Computed values

Task: estimate the r²SCAN+rVV10 result for Rb2SeS2 (Cmc21).
Answer: electron effective mass along [100] 0.32 m₀, c-axis electron effective mass 0.57 m₀ and electron effective mass along b 5.3 m₀

Q: What does r²SCAN+rVV10 give for Ca₅Sb₃F (I4/mcm, #140)?
A: The in-plane electron effective mass m*ab is 0.56 m₀ and the c-axis electron effective mass is 0.68 m₀.

Q: What does DFT-r2SCAN give for KTb(SeO₄)₂ (P3̄, #147)?
A: The in-plane electron effective mass m*ab is 0.58 m₀ and the c-axis electron effective mass is 0.68 m₀.

Task: estimate the DFT-r2SCAN result for Ba₂ZnSc(BO₃)₃ (P1̄, #2).
Answer: me* at 5° from a 0.58 m₀, electron effective mass me* (18° off the b-axis) 0.68 m₀ and electron effective mass at 6° from the normal to the ab plane 1.0 m₀

Task: estimate the DFT-r2SCAN result for K₄OsO₆ (R3̄c, #167).
Answer: in-plane electron effective mass m*ab 7.0 m₀ and c-axis electron effective mass 10 m₀

Q: What does DFT-r2SCAN give for low-BaSi₂O₅?
A: The electron effective mass along [100] is 0.47 m₀, the c-axis electron effective mass is 0.51 m₀ and the electron effective mass along b is 0.53 m₀.

Q: What does DFT-r2SCAN give for NaNpGeO5 (C2/c)?
A: The electron effective mass at 2° from the c axis is 5.0 m₀, the electron effective mass m* along a direction tilted 2° from the reciprocal axis a* is 29 m₀ and the electron effective mass along b is 49 m₀.

Q: What does r²SCAN+rVV10 give for Hg₂OI (C2/c, #15)?
A: The electron effective mass at 13° from the c axis is 0.54 m₀, the electron effective mass along b is 0.56 m₀ and the electron effective mass m* along a direction tilted 13° from the reciprocal axis a* is 0.86 m₀.